{"compound": "planar-constrained layered-hexagonal Al₀.₆₇Sc₀.₃₃N:P (P on 2.08% of anion sites)", "system": "stress-free, one quasi-random Al32Sc16PN47 cell", "method": "r²SCAN+rVV10", "remark": "not checked against measurements", "unit-cell parameter a [Å]": 3.437, "unit-cell dimension along the c axis [Å]": 4.336}